Computed values

When Sr$_2$Ga$_3$Ge [Pmm2] is calculated with r²SCAN, the ρλ product along the least favorable axis is 35.8 ×10⁻¹⁶ Ω m².

We ran r²SCAN on Ti$_6$ZnC [R$\bar{3}$] and found that its ρλ product along the least favorable axis is 20.6 ×10⁻¹⁶ Ω m² and its spin polarization of the current is 13 %.

When Sr$_3$Rh$_4$Si$_4$ [Immm] is calculated with r²SCAN, the ρλ product along the least favorable axis is 50.9 ×10⁻¹⁶ Ω m².

We ran r2SCAN+rVV10 on Ca$_3$PdBi$_3$ [C2/m] and found that its ρλ product along the least favorable axis is 96.4 ×10⁻¹⁶ Ω m².

We ran r²SCAN on YPd2Sb2 [P4/nmm] and found that its ρλ product along the least favorable axis is 27.1 ×10⁻¹⁶ Ω m².

We ran r²SCAN on Y$_6$RhSe$_5$ [C2/m] and found that its ρλ product along the least favorable axis is 46.8 ×10⁻¹⁶ Ω m² and its spin polarization of the current is -16 %.

When AgZn$_3$ [Pmmn] is calculated with r²SCAN, the ρλ product along the least favorable axis is 11.0 ×10⁻¹⁶ Ω m².

When Y$_2$Sb [I4/mmm] is calculated with r2SCAN+rVV10, the ρλ product along the least favorable axis is 29.6 ×10⁻¹⁶ Ω m² and the spin polarization of the current is 29 %.

We ran r2SCAN+rVV10 on TlAgI$_3$ [P2$_1$/m] and found that its ρλ product along the least favorable axis is 308 ×10⁻¹⁶ Ω m².

When CaGaAl [C2/m] is calculated with r²SCAN, the ρλ product along the least favorable axis is 41.5 ×10⁻¹⁶ Ω m².

We ran r²SCAN on Co$_3$NiP$_4$ [Pm] and found that its ρλ product along the least favorable axis is 22.2 ×10⁻¹⁶ Ω m².

When V$_5$WCr$_4$ [P4/mmm] is calculated with r²SCAN, the ρλ product along the least favorable axis is 24.1 ×10⁻¹⁶ Ω m².

We ran r²SCAN on TaNbB [Cmcm] and found that its ρλ product along the least favorable axis is 15.8 ×10⁻¹⁶ Ω m².

We ran r²SCAN on Ta$_3$B$_2$As [P6$_3$/mmc] and found that its ρλ product along the least favorable axis is 48.0 ×10⁻¹⁶ Ω m².

When BaCuAs2 [Fmm2] is calculated with r²SCAN, the ρλ product along the least favorable axis is 92.2 ×10⁻¹⁶ Ω m².

We ran r2SCAN+rVV10 on Ni5SiS2 [I4/mmm] and found that its ρλ product along the least favorable axis is 240 ×10⁻¹⁶ Ω m².